L10 FePt (space group P4/mmm), (110) surface, 7.6 Å film by WC → net moment 1.68 μB per atom
CaMnSi (space group P4/nmm), (100) facet, t_film = 9.8 Å by DFT-PBE → net moment 0.77 μB per atom
L12 Fe3Ni, (111) facet, t_film = 8.0 Å by DFT-PBEsol (remark: doubtful) → net moment 2.14 μB per atom
Ba2MnO3 (space group C2/c), (001) facet, t_film = 19.0 Å by DFT (LDA) (remark: not the ground state) → net moment 0.83 μB per atom
orthorhombic CoTe2 by DFT-PBE (remark: doubtful) → net moment 0.21 μB per atom
Co4Ag3Pd (space group R-3m) by WC → net moment 0.91 μB per atom
Ni2Cu (space group I4/mmm), (100) facet, t_film = 6.2 Å by DFT-PBEsol → net moment 0.38 μB per atom
inverse Heusler Mn2CoAl, (110) facet, t_film = 8.0 Å by PBE+D2 (remark: doubtful) → net moment 0.96 μB per atom
CrTiHfN3 (space group I4mm), (110) facet, t_film = 6.5 Å by DFT (LDA) → net moment 0.43 μB per atom
NiPtPdAu (space group Cm) by DFT-PBEsol → net moment 0.29 μB per atom
FeCoNi (space group C2/m), (100) surface, 11.9 Å film by DFT-r2SCAN → net moment 1.70 μB per atom
L10 CoPt (space group P4/mmm), (110) surface, 9.5 Å film by DFT-PBE → net moment 1.18 μB per atom
Mo3Ru3Co (space group R3m), (11-20) facet, t_film = 6.7 Å by DFT-PBEsol → net moment 0.13 μB per atom
Fe3NiSb3As5 (space group Pm) by DFT-PBE → net moment 0.08 μB per atom
Ag2Cr3SeS5Te (space group P3) by DFT-PBEsol → net moment 0.17 μB per atom
VSnSe4 (space group P2/m), 2D sheet, 2-layer-thick film by optB88-vdW → net moment 0.14 μB per atom